First-principles data

Formula  System  Theory  Remark  Electric quadrupole coupling constant C_Q of the O-17 nucleus [MHz]
amorphous InGaZnO4  O atom (bonded to 1 In, 1 Ga and 1 Zn at 1.86 to 2.02 Å), melt-quench model no. 2, without defects  HSE06 on r2SCAN geometries  such values missed their lab check; a learned potential made the glass  5.34